DFT results

[LAK on r2SCAN geometries] a-InGaZnO (In:Ga:Zn = 2:1:3), In atom (bonded to 6 O at 2.10 to 2.37 Å), quenched structure 3, no defects (remark: such values missed their lab check, which had only other elements; a learned potential made the glass; the sign means little, as η is near 1): ¹¹⁵In C_Q = 188 MHz
[rev-vdW-DF2] (110) surface of GaAs with one OH group bonded to each outermost gallium and one hydrogen atom to each outermost arsenic, band of the symmetric Mo-O stretch of O bonded to Mo (one mode per cell) at the reacting site after the step O-H* + MoO2Cl2 → O-MoO2Cl* + HCl, 1.4 nm² per periodic cell (remark: the product may have lower forms): harmonic wavenumber = 956 cm^-1
[rev-vdW-DF2] α-cristobalite SiO2(101) with a single-silanol density of 4.9 nm⁻², band of the Si-O stretch of O bonded to Hf and Si (mixed with the Hf-O stretch of O bonded to Hf and Si; one mode per cell) at the reacting site before the step O-Hf(C5H5)2Cl* + H2O → O-Hf(C5H5)2(OH)* + HCl (earlier: HfCp2Cl2 binds at O-H and loses Cl as HCl), 1.6 nm² per periodic cell: mean length of the bonds involved in the stretch = 1.616 Å
[r2SCAN+rVV10] borophosphosilicate glass with three B and two P to 14 Si (modelled as Si28B6P4O75), reaction Si-O + HBr → Si-Br + H-O of one molecule with one Si-O bond, at one 1.62 Å bond picked for a low transition state, with the attacked Si bonded to 4 O, and the leaving O to 2 Si at an angle of 137° to the bond (remark: this method missed its lab check on reaction energies; the glass is a bond-switching model): Gibbs free energy of reaction at 25 °C with each gas at 1 bar = 1.28 eV, Gibbs free energy of reaction at 400 °C with each gas at 1 bar = 1.85 eV, Gibbs free energy of reaction at 900 °C with each gas at 1 bar = 2.58 eV
[r2SCAN] cubic Y2O3 (Ia-3), Ge-O pair (Ge_{Y}–O_{i}), lowest-energy configuration for each charge state (remark: not checked against measurements): (+/2+) thermodynamic transition level above the valence band edge = 0.02 eV, pressure coefficient of the (+2/+1) transition level relative to the valence band maximum = -14 meV/GPa, pressure coefficient of the (+2/+1) transition level relative to the conduction band, as depth below the CBM = 41 meV/GPa
[ωB97M-V//ωB97X-D3(BJ)] the gas-phase ligand exchange Ru(Me-amd)2(CO)2 + BCl3 → Ru(Me-amd)Cl(CO)2 + BCl2N(C(CH3)(NCH3))(CH3), Me-amd: N,N'-dimethylacetamidinate (remark: not checked against measurements): relative enthalpy ΔH of the singlet TS in step 2 of 2 at 298 K (separated reactants as zero) = -40.7 kJ mol⁻¹
[r2SCAN+rVV10] (111) face of silicon with one hydrogen atom chemisorbed on every outermost atom, reaction Si-H* + SiH(NMe2)3 → Si-SiH(NMe2)2* + HNMe2 (ligand exchange on a hydrogen-ended surface), A_cell = 1.15 nm² (remark: the saddle covers only part of the step): out-of-plane dipole moment change per cell from the starting surface to the transition state (outward positive) = 0.64 e Å, net charge on the reacting H atom from Hirshfeld population analysis of the transition state = 0.09 e, net charge on the reacting N atom from Hirshfeld population analysis of the transition state = -0.08 e
[r2SCAN] amorphous gallium-zinc oxide (1:1 Ga:Zn), O atom (bonded to 3 Ga; 2.12 Å from the defect) at an O vacancy (charge +2; the missing O was bonded to 2 Ga and 1 Zn; nearest metals Ga at 2.0 Å, Ga at 2.1 Å, Zn at 2.5 Å, Ga at 3.3 Å and Ga at 3.4 Å) (remark: not checked against measurements; a learned potential made the glass; without the cell's charged background, about 0.2 eV higher per unit of positive charge; with the core hole its sign may differ): initial-state O 1s binding energy relative to the average for oxygen in the defect-free film = 0.86 eV, O 1s BE shift (initial state only, same atom, defective minus pristine) = 0.59 eV
[r2SCAN on r2SCAN+rVV10 geometries] bare β-Si3N4(0001), surface Si atom (bonded to 3 N, and to O of the adsorbate; 0.3 Å below the adsorbate-free surface's top heavy atom; Si-N 1.62 to 1.79 Å, Si-adsorbate O 1.75 Å) beside intact adsorbed Si(OEt)4, coverage 0.67 per nm² (remark: the surface is metastable, as it has a lower form; partly dissociated, with a bond stretched by over 18%): atoms-in-molecules (AIM) charge on Si in the ground state = 3.08 e, Bader atomic charge q(Si) in the core-hole final state, hole charge counted = 3.05 e
[r2SCAN+rVV10] MgF2(110), ligand transfer F* + B(CH3)3 → CH3* + BF(CH3)2, which hands CH3 to a top Mg atom (originally bonded to 5 F), 1.58 nm² slab cell (remark: this method missed its lab check on barriers; a lower path may exist; the product has a lower form): overall barrier including desorption (largest rise from any state to a later one) = 3.23 eV
[LC-ωPBE-D3(BJ)/SMD//B3LYP-D4] Si-O bond cleavage in Si(C(CH3)3)(OH)2-OSiH3 by H3PO4 in aqueous solution (low-k film or silane monolayer cluster model), 3 added explicit waters, c(etchant) = 1 mol/L, along the associative path (remark: this method missed its lab check): G(product complex) − G(separated reactants) at 25 °C = 25.7 kJ mol⁻¹
[r2SCAN] interstitial O near the SiO2/Si0.75Ge0.25(001) interface, with Si0.75Ge0.25 strained to match Si, 0.1 Å into the Si0.75Ge0.25 from interface 1, bonded to 2 Si at charge 0, bonded to 2 Si at charge -2, Fermi level at the VBM of Si0.75Ge0.25, against O2 molecules (remark: one site in one model; its rebonding leaves an atom further out short of a bond; not checked against measurements): defect formation energy in charge state -1 = -0.98 eV, defect formation energy in charge state -2 = -0.45 eV
[HSE06//r2SCAN+rVV10] tetragonal SrTiO3(001) with a SrO top layer, originally bare, after O-to-Br substitution of 5.0 O per nm² at 2 Br per replaced O, removal of one surface atom as TiBr4(g), 1.21 nm² slab cell (remark: not checked against measurements; a rebuilt layer, which a real surface needn't reach; an upper bound): lowest removal energy found among the sites, with any ligands supplied by the surface = 5.94 eV
[HSE06-D3//r2SCAN+rVV10] Sn(NMe2)4 adsorbed on GaN(0001), with OH on three in four of the top Ga atoms and H2O on the rest, molecularly adsorbed at 0.95 per nm² (remark: not checked against measurements; the slab has an unscreened polarization field; the surface is metastable, as it has a lower form): adsorption energy (negative if bound) = -0.98 eV
[r2SCAN] 4H-SiC, N-N pair (N_{C}–N_{i}), lowest-energy configuration for each charge state (remark: not checked against measurements): relaxation volume in charge state +1 with the Fermi level at the valence band maximum = 8.4 Å3, relaxation volume in charge state +1 with the Fermi level at the conduction band minimum = 8.8 Å3, strain derivative of the defect formation energy, dE_f/dε, for biaxial tension in the (001) plane, q = +1, EF at the VBM = -291 meV/%, rate of change of the formation energy with uniaxial-stress tensile strain along [100], q = +1, Fermi energy at the valence band edge, lowest value over orientations = -172 meV/%, formation energy change per unit tensile strain under [100] uniaxial stress, highest value over orientations, q = +1, EF at the valence band maximum = -5 meV/%
[HSE06] substitutional Ga on an Si site near the amorphous SiO2/amorphous InGaZnO4 interface, distance to interface 2 = 0.3 Å, in a-SiO2, O coordination number 4 (remark: one site in one model; shallow levels aren't counted): preferred charge state for a Fermi level at the valence band top of amorphous InGaZnO4 = 1 e, defect charge state with the Fermi level at the conduction band edge of amorphous InGaZnO4 = -1 e
[r2SCAN] a-InGaZnO (In:Ga:Zn = 3:1:2), O atom (bonded to 3 In and 1 Zn; 3.16 Å from the defect) at an O vacancy holding two H (charge 0; as two H on metals; the missing O was bonded to 4 In; nearest metals In at 2.1 Å, In at 2.2 Å, In at 2.5 Å, In at 2.5 Å and Ga at 3.6 Å) (remark: not checked against measurements; a learned potential made the glass; with the core hole its sign may differ): initial-state O 1s binding energy relative to the average for oxygen in the defect-free film = 0.29 eV, O 1s BE shift (initial state only, same atom, defective minus pristine) = 0.07 eV
[r2SCAN+rVV10] short-circuited SrVO3(001)/wurtzite GaN(0001)/SrVO3(001) capacitor with VO2-terminated electrodes, 8 cation planes thick, cubic perovskite SrVO3 strained to fit the film, abrupt single-domain model, planes counted from the interface that the polarization points away from (remark: not checked against measurements; an electrode reconstructed): mean net Bader charge on the cations of cation layer 7 = 1.62 e, mean net Bader charge on the cations of cation layer 8 = 1.55 e
[r2SCAN] RhSi (Pnma), Be interstitial (Be_{i}): partial charge on beryllium from Bader analysis = 1.60 e, local magnetic moment on Be = 0 μ_B, V_rel = 7.1 Å3, nearest Be–Si separation = 2.14 Å, nearest Be–Rh separation = 2.29 Å
[LAK with a full core hole on r2SCAN geometries] amorphous In-Ga-Zn oxide (In:Ga:Zn = 2:1:1), O atom (neighbours In at 2.03 Å (which has 5 O), In at 2.10 Å (6 O), In at 2.12 Å (6 O)), defect-free, quenched sample 6, 1 eV broadening, energy scale calibrated to ZnO's measured peak (remark: such values missed their lab check; a learned potential made the glass): photon energy at which the O K-edge absorption cross section first reaches 0.25 Mb = 531.39 eV, O K-edge XAS centroid (528–548 eV) = 538.42 eV, 1st peak energy in O K-XANES (of 3 peaks) = 533.6 eV, E_peak (O K-edge XAS, 2nd of 3 peaks) = 538.7 eV, position of the 3rd of 3 oxygen K-edge X-ray absorption peaks = 545.1 eV
[PBEsol] Ga2O3 (monolayer, structure type α-In2Se3), polar start, lower cation fourfold and upper cation sixfold coordinated, relaxed (remark: not checked against measurements): E_VBM − E_vac (top side) = -8.571 eV, energy of the conduction band bottom with the top-side vacuum level set to zero = -7.114 eV
[r2SCAN] In2O3 with an amorphous structure, O atom (bonded to 3 In; 3.90 Å from the defect) at two interstitial H from a split H2 (charge 0; as one H on metal and a hydroxyl; the metals nearest to either H are In at 1.7 Å, In at 2.7 Å, In at 2.8 Å, In at 2.9 Å and In at 3.2 Å) (remark: such values missed their lab check; a learned potential made the glass; includes a lasting rearrangement of the glass): ¹⁷O quadrupole coupling constant (C_Q) = 6.12 MHz, quadrupole asymmetry parameter η = 0.26
[DD-r2SCAN] rutile TiO2, Cr at the Ti position (Cr_{Ti}), N↑ − N↓ equivalent to 1 μB at q = +1 and 2 μB at q = 0 (remark: a lower electronic state was found; depends on the cell's size; such values missed their lab check): emission bandwidth at 0 K for electron capture by a center of charge +1 = 0.50 eV
[r2SCAN+rVV10 with HSE06 band edges] Ge4SeS3 (P-1), Ta at the Ge position (Ta_{Ge}), ordered alloy, site 2i (3 × S, avg. 2.44 Å), optimal growth for this defect, Δμ(Ta) = -2.44 eV, Δμ(Ge) = 0 eV vs. pure elements (remark: not checked against measurements): formation energy E_f of the defect with charge +3 for a Fermi level at the top of the valence band = 1.81 eV, formation energy E_f of the defect with charge +2 for a Fermi level at the top of the valence band = 1.91 eV, formation energy E_f of the defect with charge +1 for a Fermi level at the top of the valence band = 2.30 eV, formation energy E_f of the defect with charge 0 for a Fermi level at the top of the valence band = 3.00 eV, formation energy E_f of the defect with charge -1 for a Fermi level at the top of the valence band = 4.03 eV, formation energy E_f of the defect with charge -2 for a Fermi level at the top of the valence band = 5.38 eV
[r2SCAN on HSE06 geometries] ZrHfO4 (Pc), Y-vacancy pair (Y_{Hf}–V_{O}), polar orthorhombic phase, Hf and Zr in alternate (001) planes, charge 0, spin 1/2, on the O site with 2 Hf and 1 Zr at a mean 2.11 Å, about C1 symmetry, nucleus: O with 2 Zr at 2.08 to 2.19 Å, 1 Hf at 2.10 Å and 1 Y at 3.02 Å, 4.75 Å from the atom with the most spin (remark: in a test radical the isotropic part was over 25% off the all-electron value): ¹⁷O isotropic hyperfine coupling constant = -11.4 MHz, uniaxial hyperfine constant b of the oxygen-17 nucleus (A∥ = a + 2b) = -3.25 MHz
[LDA] rocksalt-structured GaN with 8.33% of its cation sites taken by Be and 8.33% by Ti, zero stress, one Ga40Be4Ti4N48 special quasirandom structure (SQS) (remark: not checked against measurements): lattice constant a = 4.178 Å
[HSE06 on r2SCAN geometries] amorphous In-Ga-Zn oxide (In:Ga:Zn = 1:2:1), Zn atom (bonded to 4 O; 2.41 Å from the defect) at interstitial H (charge -1; as H on metal; nearest metals Zn at 1.7 Å, Ga at 1.9 Å, Zn at 2.4 Å, Ga at 2.5 Å and In at 3.4 Å) (remark: such values missed their lab check; a learned potential made the glass; usually not the lowest form at this charge): ⁶⁷Zn C_Q = -17.2 MHz
[rev-vdW-DF2] the reaction HCOOH* → COOH* + H* on Ir(111) precovered with 3.1 acac per nm², 1.61 nm² cell, acac: acetylacetonate (remark: this method missed its lab check on clean surfaces' barriers; the layer has a lower arrangement that the search missed; counts from the reactant's rearranged layer; the top may be too high, as its layer is in a higher form than the reactant's; the search may have missed a lower arrangement of the layer; any barrier to entering the layer is left out): apparent activation energy relative to the gas-phase reactant = 0.03 eV
[ωB97M-V/SMD//B3LYP-D4] third transition state in the aqueous cleavage of the Si-O bond of Si(OH)3-OB(OH)2 (a cluster model of borosilicate glass) by two HF, 3 further explicit waters, etchant at 1 mol/L, its parts already together, associative path; at this point: Si-O breaks: Si–O(leaving group) Wiberg bond index = 0.21, IAO partial charge of the central Si = 1.96 e, IAO charge on the leaving O = -0.71 e
[r2SCAN] BAs (F-43m) (remark: on a k-mesh that may miss the band edges): theoretical energy gap = 1.37 eV; vs experiment: band gap 1.8 eV (approximate value)
[rev-vdW-DF2 on r2SCAN+rVV10 geometries] isolated In atom on suspended single-layer h-BN containing a V_B, strained 4% biaxially in tension (remark: not checked against measurements; leaving the opening costs more): permeation barrier across the sheet, referenced to the landing site = 0.36 eV
[r2SCAN] reduced-density amorphous InGaZnO4 (ρ = 5.53 g cm⁻³), O atom (bonded to 1 In, 1 Ga and 1 Zn; to 2 In, 1 Ga and 1 Zn without the defect; 3.47 Å from the defect) at an O vacancy holding two H (charge 0; as two H on metals; the missing O was bonded to 3 In and 1 Ga; nearest metals Ga at 1.9 Å, In at 2.3 Å, In at 2.4 Å, In at 2.8 Å and Zn at 3.3 Å) (remark: not checked against measurements; a learned potential made the glass; includes a lasting rearrangement of the glass; with the core hole its sign may differ): initial-state O 1s binding energy relative to the average for oxygen in the defect-free film = -0.07 eV, O 1s BE shift (initial state only, same atom, defective minus pristine) = -0.40 eV